FeCo3Ni8 (space group P-31m) by DFT-PBEsol -> bulk modulus 232 GPa
Ta2NbMo9 (space group Immm) by DFT-r2SCAN -> bulk modulus 254 GPa
BaAg3Sb2 (space group C2/m) by DFT-PBEsol -> bulk modulus 57 GPa
Ti5Ir6Zn (space group Immm) by PET-OMat-S (machine-learned potential) -> bulk modulus 208 GPa
Li4MgZnCd2As4 (space group I-42m) by DFT-r2SCAN -> bulk modulus 54 GPa
Zr2Ti2As4Te3Se (space group C2) by PET-OMAD-S (machine-learned potential) -> bulk modulus 79 GPa
ordered Mg0.25Zn0.75Rh (space group R-3m) by PET-MAD-S 1.6 (machine-learned potential) -> bulk modulus 160 GPa
Co11Cu3 (space group P-6m2) by MACE-MPA-0 (machine-learned potential) -> bulk modulus 178 GPa
YAuSi (space group Cmc2_1) by DFT-PBEsol -> bulk modulus 99 GPa
Mg3Zn8Al (space group R3m) by PET-OMat-S (machine-learned potential) -> bulk modulus 64 GPa
Pb6STe5 (space group P-3m1) by PET-OMat-S (machine-learned potential) -> bulk modulus 39 GPa
BaSr2CaO4 (space group P4/mmm) by DFT-r2SCAN -> bulk modulus 91 GPa
ordered HfS0.5Te1.5 (space group P-3m1) by rev-vdW-DF2 -> bulk modulus 26 GPa
Mo3Ag (space group Cmmm) by DFT-PBEsol -> bulk modulus 223 GPa
Hf6In5Sb (space group Cmmm) by PET-OMat-S (machine-learned potential) -> bulk modulus 96 GPa
Cd2Be4Se5S (space group P1) by PET-OMAD-S (machine-learned potential) -> bulk modulus 68 GPa
BeCu2Cl4 (space group I-42m) by DFT-r2SCAN -> bulk modulus 33 GPa
Rb4TeSSe4 (space group Cm) by SG4 -> bulk modulus 14 GPa
VFe2C (space group Pna2_1) by SevenNet-0 (machine-learned potential) -> bulk modulus 191 GPa
Ba2Hf3O8 (space group C2/m) by DFT-r2SCAN -> bulk modulus 114 GPa
Ba2SrCaSeS3 (space group Pm) by DFT-PBEsol -> bulk modulus 49 GPa
CaLaPtSi (space group Pm) by DFT-PBEsol -> bulk modulus 69 GPa
Y3CuAl3Ge2 (space group P-62m) by PET-OMAD-S (machine-learned potential) -> bulk modulus 83 GPa
InAl3AsP3 (space group Pmm2) by PET-OMat-S (machine-learned potential) -> bulk modulus 72 GPa